With SG4, we obtain for Y2S (P4/nmm) (using the Sc2S cell parameters) a DOS within ~0.2 eV of EF of 0.804 states/eV per atom.

With HISS, we obtain for Sn2Ge3SeTe4 (Imm2) (remark: doubtful: the gap is so narrow that the bands may be inverted) a conduction-band effective mass of 0.18 m_e.

Calculations on Ti2Pd2Au2InAl (P-4m2) with DFT (r2SCAN) yield a DOS within ~0.2 eV of EF of 0.554 states/eV per atom.

Calculations on DyTi2Co2 (I4/mmm) (+1.5% uniaxial strain along [100], other dimensions held) with DFT (r2SCAN) (remark: doubtful) yield a DOS within ~0.2 eV of EF of 1.080 states/eV per atom.